Calculated properties

r2SCAN meta-GGA gives tetragonal Sc4RuCu3 in P4/mmm an imaginary part of the dielectric constant due to interband transitions at 3 eV of 8.3 and an imaginary part of the dielectric constant due to interband transitions at 5 eV of 8.6. r2SCAN meta-GGA predicts that hexagonal Y5AuSn3 in P63/mcm has a number of 4d electrons per yttrium atom in filled states of 2.0, a barycentre of the filled part of the Y 4d band referenced to the Fermi energy of -2.10 eV, a number of 5d electrons per gold atom in filled states of 9.6, a barycentre of the filled part of the Au 5d band referenced to the Fermi energy of -5.26 eV, a number of 5s electrons per tin atom in filled states of 1.4 and a barycentre of the filled part of the Sn 5s band referenced to the Fermi energy of -7.52 eV. r2SCAN meta-GGA gives monoclinic RbEu(SO4)2 in C2/c an electron effective mass m_e* along the c direction of 8.1 mₑ and an electron effective mass along the b axis of 15 mₑ. r2SCAN meta-GGA gives hexagonal Sc2Ir3Al in P63/mmc a bandwidth of hyperbolic dispersion of 0.00 eV and an interband ε_2 averaged over 800–2500 nm of 48. r2SCAN meta-GGA gives monoclinic MgAg5 in C2/m a real permittivity ε′ at 633 nm of -18 and an imaginary part of the dielectric function at 633 nm of 2.2. r2SCAN+rVV10 predicts that RbKSn2Sb2 in P3m1 has an E_form of -0.43 eV atom⁻¹. r2SCAN meta-GGA predicts that monoclinic Ba2Pd2Ga3 in C2/m has a barium 5d density of states at the Fermi energy per eV per barium atom of 0.49, a palladium 4d density of states at the Fermi energy per eV per palladium atom of 0.22, a gallium 4s density of states at the Fermi energy per eV per gallium atom of 0.039 and a gallium 4p density of states at the Fermi energy per eV per gallium atom of 0.55. r2SCAN shifted to the HSE06 gap predicts that Zn2Ti3O8 in R-3m has an ordinary index n_o at 589 nm (E ⊥ c) of 2.39 and a n (E ∥ c, λ = 589 nm) of 2.12. r2SCAN+rVV10 gives hexagonal La5Bi3 in P63/mcm a number of 5d electrons per lanthanum atom in filled states of 2.2, a barycentre of the filled part of the La 5d band referenced to the Fermi energy of -1.60 eV, a number of 4f electrons per lanthanum atom in filled states of 0.1, a barycentre of the filled part of the La 4f band referenced to the Fermi energy of -1.53 eV, a number of 6s electrons per bismuth atom in filled states of 1.6 and a barycentre of the filled part of the Bi 6s band referenced to the Fermi energy of -10.90 eV. r2SCAN+rVV10 gives tetragonal BaSrS2 in P4/nmm an E_form of -2.44 eV atom⁻¹. r2SCAN meta-GGA gives Ni2RhSn in C2/m an E_form of -0.19 eV atom⁻¹. r2SCAN meta-GGA predicts that Na2ZnSi3O8 in P21 has an electron effective mass along [10−1] of 0.48 mₑ and an electron effective mass perpendicular to that direction of 0.49 mₑ. r2SCAN+U predicts that monoclinic Rb3Sr2NpO6 in C2/m has a J_s of 0.10 T. r2SCAN meta-GGA gives orthorhombic La3YIn in Cmcm a mean La Bader volume of 32.0 Å3, a mean Y Bader volume of 25.1 Å3 and a mean In Bader volume of 41.3 Å3. r2SCAN meta-GGA predicts that triclinic CsHIF7 in P-1 has a calculated smallest direct gap including spin–orbit coupling (SOC) of 5.03 eV. r2SCAN meta-GGA gives orthorhombic ZrMoMn in Imma a number of 4d electrons per zirconium atom in filled states of 3.0, a barycentre of the filled part of the Zr 4d band referenced to the Fermi energy of -1.83 eV, a number of 4d electrons per molybdenum atom in filled states of 5.4, a barycentre of the filled part of the Mo 4d band referenced to the Fermi energy of -2.31 eV, a number of 3d electrons per manganese atom in filled states of 5.7 and a barycentre of the filled part of the Mn 3d band referenced to the Fermi energy of -2.32 eV.